First-principles data

We ran DFT-PBEsol on ordered GaP$_{0.75}$As$_{0.25}$ in No. 38 and found that its heat of formation is -0.38 eV atom⁻¹.

We ran DFT (LDA) on ordered Ge$_2$Sn$_{0.5}$Si$_{0.5}$N$_4$ in No. 160 and found that its heat of formation is -0.42 eV atom⁻¹.

We ran DFT-PBE on CoAl$_2$ in No. 139 and found that its heat of formation is -0.41 eV atom⁻¹.

When orthorhombic TiNiSi is calculated with SevenNet-l3i5 (machine-learned potential), the heat of formation is -0.88 eV atom⁻¹.

When ScTaN$_2$O in No. 65 is calculated with MACE-MPA-0+D3(BJ) (machine-learned potential), the heat of formation is -1.98 eV atom⁻¹.

When InGa$_3$Al$_2$N$_6$ in No. 8 is calculated with PBE+D3(BJ) (remark: doubtful: it includes the strain energy of another functional's geometry), the heat of formation is -0.68 eV atom⁻¹.

When CaZnHf$_2$O$_4$F$_4$ in No. 8 is calculated with DFT-PBEsol, the heat of formation is -3.27 eV atom⁻¹.

We ran r2SCAN+rVV10 on a free-standing 2D crystal of NbSSe in No. 160 (number of layers: 1) and found that its heat of formation is -1.02 eV atom⁻¹.

We ran DFT-PBEsol on MnNiTe$_2$ in No. 166 and found that its heat of formation is 0.00 eV atom⁻¹.

When MgSn$_3$Se$_4$ in No. 221 is calculated with MACE-MPA-0 (machine-learned potential), the heat of formation is -0.58 eV atom⁻¹.

We ran DFT-PBEsol on Cd$_3$Hg$_3$S$_3$TeSe$_2$ in No. 157 and found that its heat of formation is -0.33 eV atom⁻¹.

We ran PBE+D3(BJ) on ZrVAs$_2$Cl$_2$ in No. 6 and found that its heat of formation is -0.76 eV atom⁻¹.

We ran PET-MAD-S 1.6 (machine-learned potential) on Ag5AuInSn in I212121 and found that its heat of formation is -0.02 eV atom⁻¹.

When Ga$_2$AlPAs$_2$ in No. 8 is calculated with DFT-PBEsol, the heat of formation is -0.38 eV atom⁻¹.

We ran DFT-r2SCAN on Mg5Cd2Se7 in Immm and found that its heat of formation is -1.21 eV atom⁻¹.

We ran RPBE+D3 on CdMgZn2O4 in Amm2 (remark: doubtful: it includes the strain energy of another functional's geometry) and found that its heat of formation is -1.51 eV atom⁻¹.

As measured, AlCu (C2/m) has a formation enthalpy of -9.5 kcal/mol (298 K). When AlCu in No. 187 is calculated with r2SCAN+D4 (remark: doubtful: it includes the strain energy of another functional's geometry), the heat of formation is -0.14 eV atom⁻¹.

When ordered Hf$_{0.5}$Zr$_{0.5}$O$_2$ in No. 11 is calculated with DFT-PBEsol (remark: doubtful: it includes the strain energy of another functional's geometry), the heat of formation is -3.58 eV atom⁻¹.

We ran DFT-PBEsol on Ta$_2$Nb$_4$N$_3$ in No. 12 and found that its heat of formation is -1.10 eV atom⁻¹.

When CaPbB4C4 in I422 is calculated with SevenNet-0 (machine-learned potential), the heat of formation is -0.06 eV atom⁻¹.

When ScGe2NbO8 in I-4m2 is calculated with MACE-MPA-0+D3(BJ) (machine-learned potential), the heat of formation is -2.45 eV atom⁻¹.

When ordered Sn$_{0.75}$Si$_{0.25}$O$_2$ in No. 5 is calculated with DFT-r2SCAN, the heat of formation is -1.99 eV atom⁻¹.

We ran DFT (LDA) on In6TeSSe4 in Cm (remark: doubtful: it includes the strain energy of another functional's geometry) and found that its heat of formation is -0.48 eV atom⁻¹.

When WGeSi in No. 107 is calculated with optB86b-vdW (remark: doubtful: it includes the strain energy of another functional's geometry), the heat of formation is -0.10 eV atom⁻¹.

We ran DFT-PBE on Pt$_2$Pd$_4$GeSi$_2$ in No. 38 and found that its heat of formation is -0.60 eV atom⁻¹.

We ran MACE-MPA-0 (machine-learned potential) on YLuO3 in R3c and found that its heat of formation is -3.75 eV atom⁻¹.

We ran PET-OMAD-S (machine-learned potential) on Bi$_3$SbS$_2$Te$_4$ in No. 8 (remark: doubtful: it includes the strain energy of another functional's geometry) and found that its heat of formation is -0.24 eV atom⁻¹.

Experimentally, SrTiO3 (Pm-3m) has a formation enthalpy of -398.9 kcal/mol. We ran DFT-r2SCAN on antiferrodistortive strontium titanate and found that its heat of formation is -3.50 eV atom⁻¹.

When ordered ZnSn$_{0.5}$Si$_{0.5}$O$_3$ in No. 146 is calculated with SevenNet-l3i5 (machine-learned potential), the heat of formation is -1.75 eV atom⁻¹.

We ran DFT-PBEsol on CaMgTe$_2$ in No. 156 and found that its heat of formation is -1.05 eV atom⁻¹.

When a free-standing 2D crystal of Si$_3$H in No. 164 (number of layers: 1) is calculated with DFT (LDA), the heat of formation is 0.03 eV atom⁻¹.

When GaAl4Sb5 in Imm2 is calculated with PET-OMAD-S (machine-learned potential), the heat of formation is -0.12 eV atom⁻¹.